First-principles data

compound	space group	case	theory	result
CaAgTeF	P4/nmm, no. 129	-1% uniaxial strain along [001]	HSE06 hybrid DFT	mean transverse strain 0.308 %
In₃AlSb₂As₂	P3m1, no. 156	-	PET-MAD-S 1.6 (machine-learned potential)	volume 30.2 Å³ per atom
Al2PAs	Pmn21	+2.4% uniaxial strain along [010]	DFT (PBEsol)	volume 21.9 Å³ per atom
CsBaP	F-43m	-	r2SCAN meta-GGA	onset of strong absorption (10 per μm) 1.830 eV; reflectance at 589 nm 30.91 %; refractive index at 589 nm 3.209; extinction coefficient at 589 nm 0.929